Computed values

With rev-vdW-DF2//r²SCAN+rVV10, we obtain for the etch step (*Si)3SiH + Br2(g) → (*Si)2SiHBr + *SiBr (Br2 breaking the Si-Si back bond) on Si(111) capped by a monolayer of H, one on each topmost Si (lateral cell area of 1.15 nm²) (remark: r2SCAN+rVV10 missed its lab check on barriers; a ligand bridges two atoms, which the equation doesn't show; a lower path may exist; other bonds change too) a reverse barrier of 0.32 eV.

With r²SCAN+rVV10, we obtain for a trivalent silicon defect (neighbors: 2 Ge + 1 Si) near the interface of Si-lattice-matched strained Si0.75Ge0.25(001) with a HfO2-on-SiO2 dielectric (0.6 Å into the Si0.75Ge0.25 from interface 4, the lower (001) face of Si0.75Ge0.25 against SiO2, total charge 0, reaction: Si• + H2 → Si-H + H) (remark: one path at one site in one model; the released atom ends up bonded, not free; an end point may not be fully relaxed; the path dips below its end; the same calculation in HSE06 missed its lab check) a reverse barrier of 0.40 eV and a reaction energy (final less initial state) of 0.57 eV.

With RPBE//r²SCAN+rVV10, we obtain for the etch step *AlF2 + HCl(g) → *AlF2-Cl + H (on 1 N) (HCl splitting its H-Cl bond) on AlN(0001), with three F for every four top Al atoms (lateral cell area of 1.00 nm²) (remark: not checked against measurements; a higher saddle may lie on the way; a lower path may exist; other bonds change too; the polar slab has an unscreened field; the product isn't quite the equation's; the saddle covers only a later part of the step; the saddle covers only part of the step) a reverse barrier of 0.73 eV.

With hybrid DFT (HSE06), we obtain for a regular Si-O bond near the interface of amorphous SiO2 on amorphous InGaZnO4 (model 2) (0.8 Å into the amorphous SiO2 from interface 2, total charge 0, reaction: Si-O + H2 → Si-H + H-O) (remark: one path at one site in one model; an end point may not be fully relaxed; more than one step, with one saddle converged; not checked against measurements) a reverse barrier of 0.19 eV.

Calculations on a near-interface Ga dangling bond with three N back-bonds at SiO2 on both polar faces of GaN (0.7 Å into the GaN from interface 1, the Ga face, (0001), of GaN against SiO2, total charge 0, reaction: Ga-H + H′2 → Ga-H′ + HH′) with r²SCAN+rVV10 (remark: one path at one site in one model; an end point may not be fully relaxed; more than one step, with one saddle converged; the path dips below its end; not checked against measurements) yield a reverse barrier of 1.12 eV.

With HISS, we obtain for non-defect O atom near the interface of a-InGaZnO4 with an a-Al2O3 overlayer (6.6 Å into the amorphous InGaZnO4 from interface 2, total charge +1, reaction: O-H → H on another O, sought towards the channel's middle) (remark: one path at one site in one model; may include a change elsewhere in the stack; the products have a lower arrangement; not checked against measurements) a reverse barrier of 0.77 eV and a reaction energy (final less initial state) of 0.81 eV.

With HISS, we obtain for a-HfO2/a-SiO2 interface with a nearby oxygen vacancy (5.5 Å into the amorphous HfO2 from interface 1, total charge +1, reaction: H in the O vacancy → the vacancy + H on a nearby anion) (remark: one path at one site in one model; the products have a lower arrangement; not checked against measurements) a reverse barrier of 0.20 eV and a reaction energy (final less initial state) of 2.87 eV.

With HSE06-D3(BJ)//r²SCAN+rVV10, we obtain for the etch step CCl4(g) → CCl3 (near the surface, with no covalent bond to it) + Cl (on 2 Hf), where the CCl3 is held as a cation (CCl4 breaking its C-Cl bond) on pristine monoclinic HfO2(001) (lateral cell area of 1.06 nm²) (remark: not checked against measurements; the product is barely a minimum; the surface is metastable, as it has a lower form) a reverse barrier of 0.02 eV.

Calculations on the reaction Br* + H* → HBr(g) (recombinative desorption) at an atom of a step's edge and the lower terrace's nearest (Si-Br and C-H) on bilayer-stepped 4H-SiC(000-1), otherwise H-saturated (2.62 nm² slab cell) with rev-vdW-DF2//r²SCAN+rVV10 (remark: r2SCAN+rVV10 missed its lab check on barriers; a spin crossing wasn't calculated; other bonds change too) yield a reverse barrier (from the adsorbed products) of 0.22 eV and an overall barrier (largest rise from any state to a later one, desorption included) of 4.43 eV.

With r²SCAN+rVV10, we obtain for the reaction NH3(g) → NH2* + H* (dissociative adsorption; NH2 goes to the Al atom and H to the N atom) at two bonded surface atoms (bare Al and bare N) on clean GaN(10-10) (1.32 nm² cell) (remark: this method missed its lab check on barriers; a state may be no true minimum) a reverse barrier of 1.12 eV.

With HSE06-D3(BJ)//r²SCAN+rVV10 with a CCSD(T) cluster correction, we obtain for the etch step (*O)2Si(OH)2 + H2O(g) + NH3(g) → (*O)Si(OH)3 + *OH + NH3(g) (H2O breaking the Si-O back bond, with NH3 as the proton's relay; once the site has reacted with 1 H2O) on OH-terminated SiO2(101) (α-cristobalite, single silanols, 4.9 OH nm⁻²) (periodic slab with a lateral area of 1.63 nm²) (remark: r2SCAN+rVV10 missed its lab check on barriers; a higher saddle may lie on the way; the saddle covers only a later part of the step; the saddle covers only part of the step) a reverse barrier (from the adsorbed products) of 0.55 eV.

Calculations on an As DB with one Al, one Ga and one In back bond near the Al2O3/As-terminated In0.5Ga0.5As(001) interface (1.0 Å into the In0.5Ga0.5As from interface 2, the lower As-terminated (001) face of In0.5Ga0.5As against Al2O3, total charge 0, reaction: As-H → bare As + H in a nearby bond) with hybrid DFT (HSE06) (remark: one path at one site in one model; the bonds that change differ from those named; an end point may not be fully relaxed; more than one step, with one saddle converged; the path dips below its end; the products have a lower arrangement; not checked against measurements) yield a reverse barrier of 0.63 eV.

Calculations on a regular N atom near the interface of nitrided SiO2 on the polar faces of 4H-SiC (1.1 Å into the amorphous SiO2 from interface 1, the Si face, (0001), of 4H-SiC against nitrided SiO2, total charge +1, reaction: H in a bond of the channel → H on the interface's N) with hybrid DFT (HSE06) (remark: one path at one site in one model; the products have a lower arrangement; not checked against measurements) yield a reverse barrier of 1.28 eV and a reaction energy (final less initial state) of -0.85 eV.

Calculations on a defect-free Al–O bond near the amorphous Al2O3/bixbyite In2O3(001) heterointerface (2.0 Å into the amorphous Al2O3 from interface 2, total charge 0, reaction: Al-O + H2 → Al-H + H-O) with RPBE (remark: one path at one site in one model; may include a change elsewhere in the stack; an end point may not be fully relaxed; not checked against measurements) yield a reverse barrier of 0.48 eV.

Calculations on the reaction O-H* + SiH3(NiPr2) → O-SiH3* + HNiPr2 (first ligand exchange) on Ge(100)-(2×1) with OH-Ge-Ge-H dimers, all oriented the same way along the row (1.28 nm² slab cell) with RPBE//r²SCAN+rVV10 (remark: r2SCAN+rVV10 missed its lab check on barriers; a higher saddle may lie on the way; the by-product is still bonded) yield a reverse barrier (from the adsorbed products) of 0.38 eV.

With HSE06+D3(BJ), we obtain for an O vacancy near the interface of amorphous HfO2 on single-layer MoS2 (1.1 Å into the amorphous HfO2 from interface 1, total charge +2, reaction: H in the O vacancy + H on a nearby anion → the vacancy + H2) (remark: one path at one site in one model; may include a change elsewhere in the stack; not checked against measurements) a reverse barrier of 1.23 eV.

Calculations on intact Hf–O bond near the amorphous HfO2/amorphous InGa3Zn2O8 interface (1.6 Å into the amorphous HfO2 from interface 2, total charge 0, reaction: Hf-O + HF → Hf-F + H-O) with r²SCAN+rVV10 (remark: one path at one site in one model; a doubtful saddle; no saddle lies above both ends; more than one step, with one saddle converged; not checked against measurements) yield a reverse barrier of 1.10 eV.

With hybrid DFT (HSE06), we obtain for an O vacancy near the interface of amorphous Al2O3 on amorphous InGa3Zn2O8 (1.7 Å into the amorphous InGa3Zn2O8 from interface 2, total charge +2, reaction: H in the O vacancy + H on a nearby anion → the vacancy + H2) (remark: one path at one site in one model; an end point may not be fully relaxed; may include a change elsewhere in the stack; not checked against measurements) a reverse barrier of 0.80 eV.

With HISS, we obtain for a threefold-coordinated Ge with a dangling bond, bonded to two Ge and one Si, near the interface of SiO2 on strain-relaxed Si0.25Ge0.75(001) (0.5 Å into the Si0.25Ge0.75 from interface 2, total charge +1, reaction: Ge-H + H in a bond of the channel → bare Ge + H2) (remark: one path at one site in one model; the same calculation in HSE06 missed its lab check) a reverse barrier of 0.79 eV.

With hybrid DFT (HSE06), we obtain for intact Zr–O bond near the amorphous ZrO2/amorphous SiO2 interface (2.1 Å into the amorphous ZrO2 from interface 1, total charge 0, reaction: Zr-O + H2O → Zr-OH + H-O) (remark: one path at one site in one model; the bonds that change differ from those named; an end point may not be fully relaxed; may include a change elsewhere in the stack; more than one step, with one saddle converged; the path dips below its end; not checked against measurements) a reverse barrier of 0.52 eV.

Calculations on an oxygen vacancy near the a-Al2O3/β-Ga2O3(-201) interface (3.1 Å into the amorphous Al2O3 from interface 1, total charge +1, reaction: H in the O vacancy → the vacancy + H on a nearby anion) with HISS (remark: one path at one site in one model; not checked against measurements) yield a reverse barrier of 0.17 eV.

With HSE06-D3(BJ)//r²SCAN+rVV10, we obtain for the reaction C2H5* → H* + C2H4(g) (β-hydride elimination; the group's β H atom goes to a surface As atom that is bonded to its site) at the two atoms of one dimer (As-C2H5 and bare As) on otherwise clean GaAs(001)-c(4×4)β (mid-block dimer, 1.28 nm² periodic cell) (remark: not checked against measurements; a higher saddle may lie on the way; a lower path may exist; other bonds change too; the saddle covers only part of the step) a reverse barrier (from the adsorbed products) of 0.42 eV.

With HSE06-D3(BJ)//r²SCAN+rVV10, we obtain for the etch step *OH + *OH → *O + H2O(g) (H2O forming from OH and a neighbouring OH; once the site has reacted with 2 HF) on pristine MgO(100) (periodic slab with a lateral area of 1.41 nm²) (remark: not checked against measurements; a higher saddle may lie on the way; the initial surface may have a lower form; the saddle covers only a later part of the step; the saddle covers only part of the step) a reverse barrier (from the adsorbed products) of 0.64 eV.

Calculations on the etch step (*Si)SiCl3 + HCl(g) → *SiH + SiCl4(g) (HCl breaking the last Si-Si back bond; once the site has reacted with 2 Cl2) on Si0.5Ge0.5(100)-(2×1), with one Cl on each dimer atom (1.22 nm² cell) with HSE06-D3(BJ)//r²SCAN+rVV10 (remark: r2SCAN+rVV10 missed its lab check on barriers; a barrierless path may exist; a higher saddle may lie on the way; includes the strain of a crowded layer; one random arrangement of the alloy; other bonds change too; the saddle covers only a later part of the step; the saddle covers only part of the step) yield a reverse barrier (from the adsorbed products) of 2.85 eV.